| formula | case | method | remark | apparent activation barrier, referenced to the gas-phase reactant [eV] |
|---|---|---|---|---|
| reaction Rh(cod)(Cp)* → Rh(Cp)* + cod* on Rh(211) precovered with 7.9 O per nm² | 1.78 nm² cell, cod: 1,5-cyclooctadiene | optB88-vdW//rev-vdW-DF2 | the same calculation in rev-vdW-DF2 missed its lab check on clean surfaces' barriers; DFT didn't follow the whole path | -0.42 |